DFT results

A sheet of In3GaTe4 (Pm) (1 layer) was studied in r2SCAN+rVV10 (remark: doubtful), where its electron affinity equals 3.98 eV.

A (10-10) slab of trigonal Al2Zn (P-3m1) (7.3 Å thick film) was studied in PBE, where its surface energy equals 0.96 J/m2.

Within PBE, the (100) surface of Ba2PdO3 (Immm) (3.9 Å film) is found to have a calculated smallest direct gap of 0.942 eV.

A (110) slab of sinoite (disilicon dinitride oxide) (9.4 Å thick film) was studied in RPBE (remark: doubtful: it includes the strain energy of another functional's geometry), where its surface energy equals 1.78 J/m2.

Within PBEsol, monoclinic BrPSn (Cm) is found to have a mean electron mass of 0.32 m_e.

AlBN2 (R3m) was studied in PBE, where its calculated band gap equals 2.95 eV.

Within PET-MAD-S 1.6 (machine-learned potential), a (100) slab of tetragonal AlBiW (I4mm) (5.3 Å thick film) is found to have a surface energy of 1.08 J/m2.

Within PBEsol, a (110) slab of D03 Fe3Ga (8.0 Å thick film) is found to have a work function of 4.81 eV.

A (100) slab of MnP-type molybdenum monoarsenide (6.1 Å thick film) was studied in r2SCAN (remark: doubtful: it includes the strain energy of another functional's geometry), where its surface energy equals 2.11 J/m2.

V_Si^× (site 2 of 2) in monoclinic GeO8Si3 (C2) (24-atom host supercell) was studied in RPBE, where its calculated widest gap near the Fermi level equals 2.882 eV and its calculated gap between filled and empty levels equals 0.612 eV.

Within PBE, hexagonal N2TiZr (P-6m2) (remark: doubtful: it includes the strain energy of another functional's geometry) is found to have an energy of formation of -1.61 eV/atom.

A (100) slab of tetragonal CoSi3Th (I4mm) (12.4 Å thick film) was studied in optB86b-vdW, where its density of states within about 0.2 eV of the Fermi level equals 0.416 states/eV per atom.

Within MACE-MPA-0 (machine-learned potential), orthorhombic AlGa2InSb4 (Pmm2) is found to have a bulk modulus of 47 GPa.

Within LDA, a (110) slab of zinc-blende indium monoantimonide (13.7 Å thick film) is found to have a surface energy of 0.52 J/m2.

Within PBE, In_Ga^× (4-fold site) in monoclinic AlGa2InO6 (Cm) (30-atom supercell, elemental reference states) is found to have a defect formation energy of 1.67 eV.

Within rev-vdW-DF2, H_i^× in cubic zirconium(III) nitride (zirconium-rich, 32 atoms/cell) (remark: doubtful: it includes the strain energy of another functional's geometry) is found to have a defect formation energy of 1.56 eV.